Ta6MoW4Ru (Imm2)
functional: HISS
cell volume per atom: 16.4 Å^3/atom

CuFeS$_{3}$ (#148)
functional: DFT (PBEsol)
cell volume per atom: 14.7 Å^3/atom

In$_{8}$CuPdNi$_{2}$ (#89)
functional: optPBE-vdW
cell volume per atom: 20.3 Å^3/atom

IrCo4Pt2 (R3m)
functional: r2SCAN meta-GGA
remark: doubtful: it includes the strain energy of another functional's geometry
formation enthalpy: 0.03 eV/atom

VS$_{2}$H (#160), +3% uniaxial strain along [1-100]
functional: GW (G0W0 from HSE06)
calculated smallest valence-to-conduction band gap at the same k-point: 2.830 eV

CeLi$_{3}$Sb$_{2}$ (#164)
functional: r2SCAN meta-GGA
absorption edge at α = 10 μm⁻¹: 1.370 eV
reflectivity R(λ = 589 nm): 41.26 %
refractive index at a wavelength of 589 nm: 3.848
imaginary refractive index (589 nm): 1.643
refractive index at a wavelength of 193 nm: 1.109
imaginary refractive index (193 nm): 2.317

Cd3In (Pm-3m), +0.8% biaxial strain in the (001) plane
functional: WC
lowest zone-center optical phonon frequency (negative if imaginary): 66.98 1/cm

HfMnGaC (P-6m2), spins ferromagnetic
functional: DFT (PBEsol)
unit cell dimension a: 3.090 angstrom
unit-cell parameter c: 12.77 angstrom
density ρ: 9.918 g/cc
average nearest-neighbor distance: 2.232 angstrom

ordered PbSe$_{0.5}$S$_{0.5}$ (#123), +4.5% shear strain between [001] and [110]
functional: r2SCAN meta-GGA
strain energy: 3.385 meV per atom
shear stress: 0.859 GPa

ordered Sc$_{0.75}$Al$_{0.25}$N (#10)
functional: DFT (PBEsol)
ΔE relative to the P21/m configuration: 21.71 meV per atom

GaLuCl$_{6}$ (#5)
functional: PET-MAD-S 1.6+D3(BJ) (machine-learned potential)
formation enthalpy: -1.99 eV/atom

MoTi$_{4}$Si$_{3}$ (#65)
functional: DFT (PBEsol)
electronic density of states near the Fermi level (within about 0.2 eV): 0.894 states/eV per atom